Simulation summary

[DFT-HSE06] alpha-quartz SiO2 (P3_221, No. 154), substitutional Zr on the Si site next to substitutional S on the O site, charge +3, spin 1/2, about C1 symmetry, nucleus: Si with 3 O at 1.59 Å and 1 S at 2.34 Å, 2.34 Å from the atom with the most spin: site spin magnetisation (Voronoi-cell integration) = -0.001 electrons, net s-electron spin within the atom's projector augmented-wave sphere = -0.002 electrons, site-projected net spin of p character (PAW sphere) = -0.004 electrons